DFT results

| formula | system | method | remark | result |
|---|---|---|---|---|
| InGaZnO4 | O recoil, layered, ordered Ga/Zn sites, lattice constants b < a < c, 2 Ga + 2 Zn neighbours, 182 atoms, T = 0 K, PKA direction [0.08 1 0.03], 40° from the nearest bond direction, impact parameter 0.6 Å on the O atom 3.2 Å along the path, single run with E_PKA = 17.2 eV | r²SCAN molecular dynamics | may be off, as a trajectory didn't conserve energy well | displacement of the primary knock-on atom from its lattice site at 312.66 fs 3.84 angstrom; displacement of the primary knock-on atom from its lattice site at 470.16 fs 3.69 angstrom |
| WS2 | recoiling S atom, 2H polytype, bonded to 3 W, 150-atom cell at 0 K, at r2SCAN+rVV10's lattice, kicked about 3° off [0001], 47° from pointing at a bonded neighbour, on a line that passes 0.2 Å from the S atom 3.1 Å ahead, one trajectory after a recoil of 35.7 eV | r²SCAN molecular dynamics | may be off, as a trajectory didn't conserve energy well | displacement of the primary knock-on atom from its lattice site at 442.26 fs 0.80 angstrom; displacement of the primary knock-on atom from its lattice site at 664.46 fs 0.36 angstrom; displacement of the primary knock-on atom from its lattice site at 996.8 fs 0.58 angstrom; displacement of the primary knock-on atom from its lattice site at 1490.34 fs 0.40 angstrom |